First-principles data

According to SevenNet-l3i5 (machine-learned potential), MgCaZn3Te5 in Imm2 has a Hill-averaged shear modulus G_H of 12.18 GPa, a Young's modulus (Voigt–Reuss–Hill average) of 32.89 GPa, a VRH Poisson's ratio of 0.351, a longitudinal sound speed in the polycrystalline material of 3.433 km s⁻¹, a v_t (polycrystal) of 1.646 km s⁻¹ and a Debye temperature Θ_D from the average sound velocity of 171.5 K.
According to B3LYP, Be₄CN₈Si₃ in C2, No. 5 has a calculated minimum direct energy gap of 5.490 eV.
According to BEEF-vdW, CdN₂Si in I4̄2d, No. 122 (under 10 GPa pressure) has a cell volume per atom of 11.5 Å3/atom.
According to DFT-LDA, GaPdRhZn in P4mm, No. 99 has a cell volume per atom of 13.2 Å3/atom.
At the DFT (PBEsol) level, TaPt in P4/mmm shows a DOS near E_F (about ±0.4 eV) of 0.574 states/eV per atom and a highest Γ-point phonon frequency of the simulation cell of 202.5 cm-1.
According to r2SCAN meta-GGA, FePd in I41/amd (-0.5% biaxial strain in the (001) plane) (remark: without LO-TO splitting) has an ω_max(Γ) of 219 cm-1.
According to PBEsol+DMFT, manganese gallium oxide in I4̄, No. 82 has a calculated energy band gap of 3.12 eV.
According to HISS, L10 manganese aluminum (remark: doubtful) has a softest optical mode frequency at q = 0 (negative if unstable) of 221.3 cm-1.